Mg-Cu-Zn compound MgCuZn (Imma, orthorhombic), (211) slab by RPBE (remark: on (211), next to Cu and Zn) => RPBE energy of H2 fragments coadsorbed on neighboring sites -0.02 eV
Fe-Co-Al compound FeCo5Al4 (P4/mmm, tetragonal), (110) slab by RPBE (remark: on (110), next to Co) => RPBE energy of H2 fragments coadsorbed on neighboring sites -1.06 eV
Ta-Pd-Pt compound TaPdPt2 (Pmmn, orthorhombic), (001) slab by RPBE (remark: on (001), next to Pt and Ta) => RPBE energy of H2 fragments coadsorbed on neighboring sites -0.16 eV
LaNi2P2 (lanthanum nickel phosphide) (I4/mmm, tetragonal), (103) slab by RPBE (remark: on (103), next to La, Ni and P) => RPBE energy of H2 fragments coadsorbed on neighboring sites 0.60 eV